Calculated properties

Sc (single atom) / free-standing pristine 1L GaSe, adatom at its adsorption site, supercell with 64 sheet atoms by HSE06+rVV10 on r2SCAN+rVV10 geometries -> HOMO level, with the atom-side vacuum level as zero -5.14 eV, lowest unoccupied level relative to vacuum on the atom side -4.03 eV